We ran r2SCAN with HSE06 band edges on an arsenic-on-magnesium antisite defect in monoclinic MgZn2(AsO4)2 (space group P2_1/c) (under the most favorable growth conditions for the defect) (remark: further charges may be stable) and found that its formation energy for E_F in the middle of the band gap is 1.37 eV.
When an indium substitutional on cadmium in tetragonal MgCdSi2As4 (space group I-4) (under the most favorable growth conditions for the defect) is calculated with r2SCAN with HSE06 band edges, the formation energy for E_F in the middle of the band gap is 0.37 eV.